DFT results

amorphous indium gallium zinc oxide with an atomic ratio of In:Ga:Zn = 3:2:1, Ga atom (neighbours O at 1.84, 1.84 and 1.95 Å; H at 1.60 Å; nearest metal Zn at 2.83 Å; 1.6 Å from the defect) at an O vacancy holding one H (charge +1; as H on metal; the missing O was bonded to 1 In, 1 Ga and 2 Zn; nearest metals Ga at 1.9 Å, Zn at 2.3 Å, In at 2.5 Å, Zn at 2.6 Å and Ga at 3.2 Å)
functional: LAK ΔSCF on r2SCAN geometries
remark: not checked against measurements; a learned potential made the glass; includes a lasting rearrangement of the glass; without the cell's charged background, about 0.2 eV higher per unit of positive charge
core-level Ga 2p binding-energy shift (relative to its element's mean in the defect-free film): 0.48 eV